## monolayer Re/W(110) surface with adsorbed oxygen
RPA (VASP) results
adsorption energy E_ads of O at 1/4 monolayer: -3.39 eV

## C hopping along Si⁰-Si¹⁺-O at a Si(110)/SiO2 interface, model G (entry 50: Si-Si 2.38 Å, Si-O-Si 150°) at -4.0% strain
PET-MAD (a learned potential) results
defect formation energy E_form, taking the atom in crystalline silicon as the reference: 1.32 eV
E_final − E_initial for the jump: 2.44 eV

## Ru(10-11) GB with S_Ru at the compressed site
r²SCAN (our DFT code, on a learned potential's structure) results
area-specific resistance (ASR): 0.7664 fΩ m²

## insertion channel of the GaF + H3Sn-I reaction
ωB97M-V (PySCF) results
prereactive complex binding energy: 28.82 kJ mol⁻¹
insertion barrier ΔE‡: 81.85 kJ mol⁻¹
ΔE of reaction: -36.78 kJ mol⁻¹

## N hopping along O-Si⁴⁺-O in amorphous SiO2, model A (around 144: Si-O-Si 174° and 131°)
PET-MAD (a learned potential) results
defect formation energy E_form, taking the atom in crystalline silicon as the reference: 4.26 eV
E_final − E_initial for the jump: -0.141 eV

## Σ5(310) Mo grain boundary with C at interstitial site 1 and O at the loose substitutional site
PET-MAD (a learned potential) results
grain boundary segregation energy per defect: -1.82 eV
excess volume: 0.973 Å

## P-for-Si substitution in layer 3 of a-Ti0.50(Si,Ge)0.50/Si0.5Ge0.5 interface sample 4 (site 2, NN: 1 Ge + 3 Si)
a tunnelling model on r²SCAN (VASP, relaxed) results
log₁₀(ρc in Ω·cm²): -9.18

## atom of boron inserted among 1 Ti and 2 Si neighbours in a void of the amorphous Ti0.50Si0.50 contact film on Si (sample no. 4, site no. 2)
HSE06 with spin–orbit coupling results
segregation energy relative to the bulk: -1.02 eV
ΔΦBn: 0.309 eV

## chemisorbed oxygen on Rh/Ru(0001) capped with one monolayer of Ru (+1% strain)
PET-MAD (a learned potential) results
adsorption energy E_ads of O at 1/4 monolayer: -3.99 eV
adsorption energy of oxygen on increasing the coverage from 1/4 to 1/2 ML: -3.52 eV
differential O chemisorption energy (1/2 → 1 ML): -2.68 eV
frequency of the oxygen vibration normal to the surface at 1/4 ML coverage: 516 cm-1

## atomic oxygen on the Ir(111) surface following a 3 L O2 exposure at 350 K
PET-MAD (a learned potential) results
differential O adsorption energy at the final coverage: -2.13 eV
average adsorption energy E_ads per oxygen adatom: -2.56 eV

## monolayer Al/Ag(111) surface with adsorbed oxygen
the mean of r²SCAN and BEEF-vdW results
remark: may be unconverged
work function shift at 1/4 ML coverage: -0.18 eV

## Ru (10-13) grain boundary (structure 2) with a vacancy at the loose site
PET-MAD (a learned potential) results
grain boundary segregation energy per defect: 0.293 eV
grain boundary energy per unit area: 2.75 J m-2
excess volume: 0.620 Å